Compound	Case	Functional	Remark	Result
wurtzite Al0.75Sc0.25N alloyed with Y at 16.7% of the cation sites	film orientation (0001), -2% biaxial strain, single quasi-random Al28Sc12Y8N48 supercell, mono-domain	DFT-r2SCAN	not checked against measurements	C11 272 GPa; C12 150 GPa; C13 129 GPa; C33 228 GPa; C44 74 GPa
polar orthorhombic (Pca21) HfO2 with In on 3.12% of the cation sites and Ta on 3.12% of the cation sites	stress-free, one quasi-random Hf30InTaO64 cell, single domain, axis 1 the long one and 3 along the polarization as counted from fluorite	DFT-PBEsol	not checked against measurements	C11 382 GPa; C22 395 GPa; C33 385 GPa; C23 131 GPa; C13 115 GPa; C12 150 GPa
polar orthorhombic (Pca21) Hf0.5Zr0.5O2 with B on 12.5% of the cation sites and compensating vacancies on 3.12% of the O sites	stress-free, one quasi-random Hf14Zr14B4O62 cell, single domain, axis 1 the long one and 3 along the polarization as counted from fluorite	DFT-PBEsol	not checked against measurements	C11 290 GPa; C22 289 GPa; C33 334 GPa; C23 97 GPa; C13 95 GPa; C12 96 GPa
polar o-ZrO2 co-doped on the cation sublattice with Gd (6.25%) and Ta (6.25%)	0 GPa, Zr28Gd2Ta2O64 quasirandom supercell, single configuration, single domain, 1-axis on the long axis, 3-axis on the polarization vector as defined from cubic fluorite	DFT-PBEsol	not checked against measurements	C11 352 GPa; C22 368 GPa; C33 353 GPa; C23 124 GPa; C13 110 GPa; C12 142 GPa
polar orthorhombic (Pca21) Hf0.5Zr0.5O2 with Be on 3.12% of the cation sites and compensating vacancies on 1.56% of the O sites	stress-free, one quasi-random Zr16Hf15BeO63 cell, single domain, axis 1 the long one and 3 along the polarization as counted from fluorite	DFT-HSE06	not checked against measurements	C11 344 GPa; C22 395 GPa; C33 387 GPa; C23 126 GPa; C13 98 GPa; C12 132 GPa
Pca2₁ Hf0.5Zr0.5O2 with 6.25% Ga on cation sites, compensated by vacancies on 1.56% of O sites	Hf15Zr15Ga2O63 SQS (one configuration), (001) film, in-plane strain +2% biaxial, single domain, long axis labelled 1, polarization axis labelled 3 with its sense taken from the fluorite parent	DFT-r2SCAN	not checked against measurements	C11 179 GPa; C22 346 GPa; C33 353 GPa; C23 110 GPa; C13 53 GPa; C12 48 GPa
wz-GaN:Zn,Ti with 25% Zn and 25% Ti as percentages of all cation sites	zero external stress, random alloy modelled by one Ga24Zn12Ti12N48 SQS, no domain walls	DFT-HSE06	not checked against measurements	C11 297 GPa; C12 133 GPa; C13 116 GPa; C33 290 GPa; C44 77 GPa
50% Zr-substituted polar orthorhombic HfO2 (Pca21) with layer-by-layer dopant filling of adjacent cation planes normal to b	stress-free Hf16Zr16O64 cell, monodomain, 1 = long axis, 3 = polarization direction with fluorite as the nonpolar reference	DFT-HSE06	not checked against measurements	C11 370 GPa; C22 415 GPa; C33 407 GPa; C23 133 GPa; C13 105 GPa; C12 141 GPa
wurtzite GaN alloyed with Lu at 50% of the cation sites	zero external stress, random alloy modelled by one Ga24Lu24N48 SQS, no domain walls	DFT-HSE06	not checked against measurements	C11 225 GPa; C12 127 GPa; C13 119 GPa; C33 165 GPa; C44 74 GPa
polar orthorhombic (Pca21) Hf0.5Zr0.5O2 with Sc on 6.25% of the cation sites and compensating vacancies on 1.56% of the O sites	(001) film at +2% biaxial strain, one quasi-random Hf15Zr15Sc2O63 cell, single domain, axis 1 the long one and 3 along the polarization as counted from fluorite	DFT-PBEsol	not checked against measurements	C11 260 GPa; C22 349 GPa; C33 341 GPa; C23 108 GPa; C13 78 GPa; C12 82 GPa
wurtzite AlN alloyed with Gd at 16.7% of the cation sites	film orientation (0001), -1% biaxial strain, single quasi-random Al40Gd8N48 supercell, mono-domain	DFT-r2SCAN	not checked against measurements	C11 323 GPa; C12 144 GPa; C13 116 GPa; C33 318 GPa; C44 88 GPa
polar orthorhombic (space group No. 29, Pca2_1) ZrO2 containing V on 12.5% of cation sites and compensating cation-site vacancies on 3.12% of cation sites	0 GPa, Zr27V4O64 quasirandom supercell, single configuration, single domain, 1-axis on the long axis, 3-axis on the polarization vector as defined from cubic fluorite	r2SCAN+rVV10	not checked against measurements	C11 264 GPa; C22 324 GPa; C33 333 GPa; C23 123 GPa; C13 85 GPa; C12 115 GPa
wurtzite GaN with Sc on 12.5% of the cation sites	stress-free, one quasi-random Ga42Sc6N48 cell, single domain	DFT-r2SCAN	not checked against measurements	C11 326 GPa; C12 134 GPa; C13 109 GPa; C33 329 GPa; C44 88 GPa
wz-AlN:Mg,Hf with 8.33% Mg and 8.33% Hf as percentages of all cation sites	film orientation (0001), -2% biaxial strain, single quasi-random Al40Mg4Hf4N48 supercell, mono-domain	r2SCAN+rVV10	not checked against measurements	C11 388 GPa; C12 167 GPa; C13 120 GPa; C33 360 GPa; C44 99 GPa
wurtzite AlN with La on 16.7% of the cation sites	(0001) film at -3% biaxial strain, one quasi-random Al40La8N48 cell, single domain	DFT-PBEsol	not checked against measurements	C11 290 GPa; C12 160 GPa; C13 112 GPa; C33 330 GPa; C44 63 GPa
Pca2₁ Hf0.5Zr0.5O2 with 18.8% Fe on cation sites, compensated by vacancies on 4.69% of O sites	0 GPa, Hf13Zr13Fe6O61 quasirandom supercell, single configuration, single domain, 1-axis on the long axis, 3-axis on the polarization vector as defined from cubic fluorite	DFT-r2SCAN	not checked against measurements; an electronic state is unsure	C11 308 GPa; C22 354 GPa; C33 348 GPa; C23 118 GPa; C13 98 GPa; C12 127 GPa
wurtzite Al0.67Sc0.33N alloyed with Gd at 12.5% of the cation sites	zero external stress, random alloy modelled by one Al26Sc16Gd6N48 SQS, no domain walls	DFT-PBEsol	not checked against measurements	C11 248 GPa; C12 144 GPa; C13 127 GPa; C33 171 GPa; C44 89 GPa
Si-doped wurtzite GaN with Si on 18.8% of cation sites and charge-compensating vacancies on 6.25% of cation sites	zero external stress, random alloy modelled by one Ga36Si9N48 SQS, no domain walls	DFT-PBEsol	not checked against measurements	C11 326 GPa; C12 117 GPa; C13 85 GPa; C33 352 GPa; C44 89 GPa
wz-AlN:Zn,Ti with 8.33% Zn and 8.33% Ti as percentages of all cation sites	film orientation (0001), +2% biaxial strain, single quasi-random Al40Zn4Ti4N48 supercell, mono-domain	r2SCAN+rVV10	not checked against measurements	C11 342 GPa; C12 119 GPa; C13 113 GPa; C33 274 GPa; C44 117 GPa
Gd/F co-substituted polar orthorhombic Hf0.5Zr0.5O2, Gd at 6.25% of the cation sublattice and F at 3.12% of the anion sublattice	0 GPa, Hf15Zr15Gd2O62F2 quasirandom supercell, single configuration, single domain, 1-axis on the long axis, 3-axis on the polarization vector as defined from cubic fluorite	r2SCAN+rVV10	not checked against measurements	C11 375 GPa; C22 388 GPa; C33 376 GPa; C23 129 GPa; C13 113 GPa; C12 149 GPa
6.25% Ge-substituted polar orthorhombic ZrO2 (Pca21) with layer-by-layer dopant filling of adjacent cation planes normal to b	stress-free Zr30Ge2O64 cell, monodomain, 1 = long axis, 3 = polarization direction with fluorite as the nonpolar reference	DFT (LDA)	not checked against measurements	C11 356 GPa; C22 389 GPa; C33 385 GPa; C23 134 GPa; C13 125 GPa; C12 153 GPa
polar orthorhombic (Pca21) Hf0.5Zr0.5O2 with Y on 6.25% of the cation sites and compensating vacancies on 1.56% of the O sites	(001) film at +2% biaxial strain, one quasi-random Hf15Zr15Y2O63 cell, single domain, axis 1 the long one and 3 along the polarization as counted from fluorite	DFT-r2SCAN	not checked against measurements	C11 213 GPa; C22 352 GPa; C33 347 GPa; C23 106 GPa; C13 62 GPa; C12 63 GPa
Pca2₁ Hf0.5Zr0.5O2 with 3.12% Sr on cation sites, compensated by vacancies on 1.56% of O sites	Zr16Hf15SrO63 SQS (one configuration), (111) film, in-plane strain +2% biaxial, single domain, long axis labelled 1, polarization axis labelled 3 with its sense taken from the fluorite parent	DFT-PBEsol	not checked against measurements	C11 291 GPa; C22 350 GPa; C33 351 GPa; C23 111 GPa; C13 86 GPa; C12 110 GPa
polar orthorhombic (Pca21) HfO2 with uncompensated vacancies on 3.12% of the O sites	(111) film at 0% biaxial strain, Hf32O62 cell, single domain, axis 1 the long one and 3 along the polarization as counted from fluorite	r2SCAN+rVV10	not checked against measurements	C11 406 GPa; C22 403 GPa; C33 375 GPa; C23 127 GPa; C13 118 GPa; C12 158 GPa